Ca₃Mg₄Sc (space group P4/mmm), (110) face, 10.7 Å slab by DFT-PBEsol => density of states within about 0.2 eV of the Fermi level 1.047 states/eV per atom
romarchite (tin monoxide), substitutional Hf impurity at the Sn site (Hf_{Sn}), 1 out of 16 by mBEEF => density of states within about 0.4 eV of the Fermi level 0.116 states/eV per atom
Mg₃RhCu₂ (space group P3̄m1), (101̄0) face, 7.6 Å slab by r2SCAN+D3(BJ)-ATM => work function 3.81 eV
LaCoGe₂ (space group Cmcm) by DFT-HSE06 (remark: doubtful: it includes the strain energy of another functional's geometry) => formation energy -0.59 eV per atom
Cs₂NbBr₂I₄ (space group I4/mmm), substitutional Bi impurity at the Nb site (Bi_{Nb}), 1 out of 4 by PET-OMat-S (machine-learned potential) => substitution energy 0.23 eV
TaCrN (space group P31m) by DFT-HSE06 (remark: doubtful: it includes the strain energy of another functional's geometry) => formation energy -0.22 eV per atom
ZrPt₃Al₂ (space group P6₃/mmc), substitutional Zn impurity at the Al site (Zn_{Al}), 1 out of 12 by MACE-MPA-0 (machine-learned potential) => substitution energy 0.90 eV
double perovskite Sr₂CuOsO₆, (100) face, 8.0 Å slab by HISS (remark: doubtful: this k-mesh is coarse for a metal) => ionization energy 5.09 eV